Simulation summary

formula & symmetry & system & theory & remark & result \\
\hline
monoclinic Fe3RuN & C2 & - & r²SCAN+rVV10 & - & computed E_g 0.00 eV \\
monoclinic V3MoO8 & C2/m & - & PBEsol & - & D(E) averaged from about 0.4 eV below to about 0.4 eV above E_F 0.599 states/eV per atom; spin polarisation near the Fermi level 35.75 %; highest spin moment of any atom 0.887 μ_B \\
triclinic Si3GeN4SeO & P1 & - & MACE-MPA-0 (machine-learned potential) & - & ΔH_f -1.03 eV atom⁻¹ \\
NaLiBi2O6 & R3 & - & PBE & doubtful & static dielectric constant ε_0 19.3 \\
Ir2PtNiSi4 & Pm & - & BLYP & - & D(E) averaged from about 0.2 eV below to about 0.2 eV above E_F 0.212 states/eV per atom \\
tetragonal GaInN2 & P-4m2 & under biaxial strain of -3% in the (001) plane & PBEsol & - & energy relative to the unstrained structure 15.96 meV per atom; average in-plane stress (tensile positive) -6.433 GPa \\
rhombohedral V3Zr2N5 & R-3m & - & PBEsol & - & V/N 9.8 Å³/atom \\
monoclinic GaIn3Te2Se2 & Cm & -1.5% uniaxial strain parallel to [100] & LDA & doubtful: the gap is so narrow that the bands may be crossed or inverted & computed E_g 0.09 eV \\